Relaxed structures from a DFT study of a 4-layer stack of GaSe in AbbA CaaC AccA CbbC stacking; sites lettered from the bottom, anions in capitals

They can include metastable forms, forms that only their symmetry keeps from distorting, and reference structures, such as a clean host or a free molecule. Many lattices were held, and may come from another functional.

A free-standing sheet (8 Ga and 8 Se atoms), relaxed in r2SCAN+rVV10:
16
Lattice="3.2484 -1.8754 0 3.2484 1.8754 0 0 0 43" pbc="T T F"
Se 0 0 7.01
Ga 2.166 0 8.173
Ga 2.166 0 10.605
Se 0 0 11.768
Se 4.331 0 15.078
Ga 0 0 16.241
Ga 0 0 18.673
Se 4.331 0 19.836
Se 0 0 23.164
Ga 4.331 0 24.327
Ga 4.331 0 26.759
Se 0 0 27.922
Se 4.331 0 31.232
Ga 2.166 0 32.395
Ga 2.166 0 34.827
Se 4.331 0 35.99

A free-standing sheet (8 Ga and 8 Se atoms), relaxed in rev-vdW-DF2:
16
Lattice="3.2759 -1.8914 0 3.2759 1.8914 0 0 0 43" pbc="T T F"
Se 0 0 7.036
Ga 2.184 0 8.219
Ga 2.184 0 10.67
Se 0 0 11.853
Se 4.368 0 15.059
Ga 0 0 16.243
Ga 0 0 18.694
Se 4.368 0 19.879
Se 0 0 23.121
Ga 4.368 0 24.306
Ga 4.368 0 26.757
Se 0 0 27.941
Se 4.368 0 31.147
Ga 2.184 0 32.33
Ga 2.184 0 34.781
Se 4.368 0 35.964

A free-standing sheet (8 Ga and 8 Se atoms), relaxed in optB86b-vdW:
16
Lattice="3.2677 -1.8866 0 3.2677 1.8866 0 0 0 43" pbc="T T F"
Se 0 0 7.033
Ga 2.178 0 8.218
Ga 2.178 0 10.665
Se 0 0 11.851
Se 4.357 0 15.058
Ga 0 0 16.245
Ga 0 0 18.692
Se 4.357 0 19.879
Se 0 0 23.121
Ga 4.357 0 24.308
Ga 4.357 0 26.755
Se 0 0 27.942
Se 4.357 0 31.149
Ga 2.178 0 32.335
Ga 2.178 0 34.782
Se 4.357 0 35.967

A free-standing sheet (8 Ga and 8 Se atoms), relaxed in LDA:
16
Lattice="3.2099 -1.8532 0 3.2099 1.8532 0 0 0 43" pbc="T T F"
Se 0 0 7.343
Ga 2.14 0 8.51
Ga 2.14 0 10.914
Se 0 0 12.083
Se 4.28 0 15.181
Ga 0 0 16.351
Ga 0 0 18.757
Se 4.28 0 19.927
Se 0 0 23.073
Ga 4.28 0 24.243
Ga 4.28 0 26.649
Se 0 0 27.819
Se 4.28 0 30.917
Ga 2.14 0 32.086
Ga 2.14 0 34.49
Se 4.28 0 35.657
